Calculated properties

a-SiO<sub>2</sub> (4.1 OH/nm²), surface O atom (bonded to Si, and to C of the adsorbate; 0.4 Å below the adsorbate-free surface's top heavy atom) beside reacted CF2 (inserted into a surface Si-O bond), adsorbed at a surface density of 0.69 × 10¹⁴ per cm² / r2SCAN ΔSCF on r2SCAN+rVV10 geometries (remark: its lab check passed, but had no case like this; one small patch, and a learned potential made the glass; the surface is metastable, as it has a lower form; other products may be lower) / O 1s XPS peak position on a binding-energy scale zeroed at the adsorbate-free surface's vacuum level and calibrated with one measured line: 538.69 eV / O 1s BE shift from the substrate signal: 0.49 eV / O 1s CLS in the initial-state approximation, relative to the substrate peak: 0.26 eV / O 1s final-state shift vs. the substrate line: 0.23 eV